Calculations on Zr2Mn (space group I4/mmm, No. 139) with LDA yield a volume of 17.0 Å³/atom.